First-principles data

TiNi3As4 (space group P-3m1, no. 164), substitutional hafnium impurity at the titanium site, site fraction 1/4 by GGA-PBEsol -> substitutional energy 0.0 eV
willemite-II Si3N4 (space group I-43d), In substituting for Si, 1 in 12 by LDA -> a-axis length 6.522 angstrom, average bond length at the dopant site (4 nearest neighbors) 2.051 angstrom, relative change in volume per atom 4.514 %
SnSiO4 (space group C222_1, no. 20), (110) surface plane, 5.1 Å slab by GGA-PBEsol -> surface energy σ 0.4 J/m2
PdNiGe (space group P4/nmm, no. 129), (001) surface plane, 12.4 Å slab by GGA-PBEsol -> D(E) averaged from about 0.2 eV below to about 0.2 eV above EF 0.193 states/eV per atom